First-principles data

Q: What does DFT-r2SCAN give for the (110) surface plane of Rh8Zn5B4 in Cmmm, #65 (slab: large)?
A: The adsorption energy of H by r2SCAN is -0.53 eV, the adsorption energy of CO by r2SCAN is -2.15 eV and the adsorption energy of H less that of CO by r2SCAN is 1.62 eV.

Task: estimate the a search for surface states (r²SCAN+rVV10) result for MgHg2CdS4 in I-42m, #121.
Answer: calculated reach of empty surface states into the gap 0.00 eV, calculated reach of filled surface states into the gap 0.00 eV and calculated part of the gap that surface states fill 0.00 eV

Q: What does DFT-r2SCAN give for BaAg2F4 in I41/a?
A: The formation energy is -2.41 eV/atom.

Task: estimate the OFR2 result for Fe7Co2 in P-3m1, #164.
Answer: density 8.42 g/cm³ and states at Fermi level 0.41 per eV per atom